DFT results

Calculations on neutral antisite Zr on the Ni sublattice (Zr_{Ni}) (site 3 of 4) in Zr2TiNi9 in P4/mmm (supercell size: 48 atoms) with r2SCAN+rVV10 (remark: doubtful: the average over energy may be far from the value at the Fermi level itself, and can even change the other way) yield a density of states within about 0.4 eV of the Fermi level of 0.315 states/eV per atom. With HSE12s, we obtain for neutral antisite Ti on the Ga sublattice (Ti_{Ga}) (next to 8 Ga and 4 Ti) in TiNbGa6 in P4/mmm (supercell size: 32 atoms) a density of states within about 0.4 eV of the Fermi level of 0.230 states/eV per atom.